1. Zr2RuPdSb2 (space group I-42d), holes: HSE06 + spin-orbit coupling Seebeck coefficient at 600 K (doping 1e+18 per cm³) 665 μV/K, Seebeck coefficient at 600 K (doping 1e+19 per cm³) 468 μV/K, Seebeck coefficient at 600 K (doping 1e+20 per cm³) 283 μV/K, Seebeck coefficient at 600 K (doping 1e+21 per cm³) 152 μV/K
2. AgPS3 (space group C2/m), electrons: HSE06 + spin-orbit coupling Seebeck coefficient at 600 K (doping 1e+18 per cm³) -644 μV/K, Seebeck coefficient at 600 K (doping 1e+19 per cm³) -446 μV/K, Seebeck coefficient at 600 K (doping 1e+20 per cm³) -253 μV/K, Seebeck coefficient at 600 K (doping 1e+21 per cm³) -100 μV/K
3. MoCoB (space group Pnma), hole carriers: HSE06 + spin-orbit coupling Seebeck coefficient at 600 K (doping 1e+18 per cm³) 5 μV/K, Seebeck coefficient at 600 K (doping 1e+19 per cm³) 5 μV/K, Seebeck coefficient at 600 K (doping 1e+20 per cm³) 7 μV/K, Seebeck coefficient at 600 K (doping 1e+21 per cm³) 19 μV/K
4. tetragonal LiBO2, hole carriers: r2SCAN + spin-orbit coupling Seebeck coefficient at 600 K (doping 1e+18 per cm³) 810 μV/K, Seebeck coefficient at 600 K (doping 1e+19 per cm³) 612 μV/K, Seebeck coefficient at 600 K (doping 1e+20 per cm³) 415 μV/K, Seebeck coefficient at 600 K (doping 1e+21 per cm³) 230 μV/K
5. MgZnS2 (space group R3m), n-type conduction: r2SCAN + spin-orbit coupling Seebeck coefficient at 600 K (doping 1e+18 per cm³) -395 μV/K, Seebeck coefficient at 600 K (doping 1e+19 per cm³) -206 μV/K, Seebeck coefficient at 600 K (doping 1e+20 per cm³) -68 μV/K
6. MgRuSn4 (space group I4/mcm), n-type conduction: HSE06 + spin-orbit coupling Seebeck coefficient at 600 K (doping 1e+18 per cm³) 3 μV/K, Seebeck coefficient at 600 K (doping 1e+19 per cm³) 3 μV/K, Seebeck coefficient at 600 K (doping 1e+20 per cm³) 1 μV/K, Seebeck coefficient at 600 K (doping 1e+21 per cm³) -20 μV/K
7. Cd3ZnTe4 (space group I-42m), holes: HSE06 + spin-orbit coupling Seebeck coefficient at 600 K (doping 1e+18 per cm³) 558 μV/K, Seebeck coefficient at 600 K (doping 1e+19 per cm³) 361 μV/K, Seebeck coefficient at 600 K (doping 1e+20 per cm³) 177 μV/K, Seebeck coefficient at 600 K (doping 1e+21 per cm³) 59 μV/K
8. Li3NbO4 (space group Pmn21), n-type conduction: HSE06 + spin-orbit coupling (remark: The electrons are so heavy that they may hop rather than move in bands, which the calculation assumes) Seebeck coefficient at 600 K (doping 1e+18 per cm³) -811 μV/K, Seebeck coefficient at 600 K (doping 1e+19 per cm³) -612 μV/K, Seebeck coefficient at 600 K (doping 1e+20 per cm³) -414 μV/K, Seebeck coefficient at 600 K (doping 1e+21 per cm³) -220 μV/K